Simulation summary

zinc-blende GaN in F-43m, (110) plane strained biaxially by +2.4%, remaining dimensions unchanged; PET-OMat-S (machine-learned potential); lowest optical phonon at the zone centre (negative if imaginary): 465.2 cm⁻¹
trigonal Ga2SeS in P-3m1; HSE06+D3(BJ)-ATM; calculated smallest direct gap: 2.139 eV
trigonal Ge2In2O5 in P-3m1; LDA; calculated smallest direct gap: 0.388 eV
monoclinic TiSnI8 in P2; PBE+D3(BJ); volume: 38.2 Å³ per atom